{"compound": "oxygen interstitial in low-density a-InGaZnO4 with a density of 5.24 g cm⁻³", "system": "per-site values, averaged", "method": "HSE06 (relaxed in HSE06)", "remark": "a learned potential made the glass; not checked against measurements, and a related check on crystals missed; the RPA puts such levels lower in energy", "transition level below conduction band (0/-2) [eV]": 1.11}